First-principles data

Task: estimate the DFT (r2SCAN) result for Ta segregant at the Al-terminated Mo(110)/α-Al₂O₃(0001) coincidence interface (most stable site, solute coverage 1 atom per 0.77 nm², 11:4 coincidence cell, 7.1° rotation, Al₂O₃ strained 2.4% and -3.9%) (remark: an idealized interface, with no sites tried inside the Al2O3).
Answer: shortest Ta-O distance from the solute 1.96 Å, shortest Ta-Mo distance from the solute 2.70 Å, Bader charge of the Ta solute 1.60 e and Voronoi volume of the Ta solute 13.5 Å³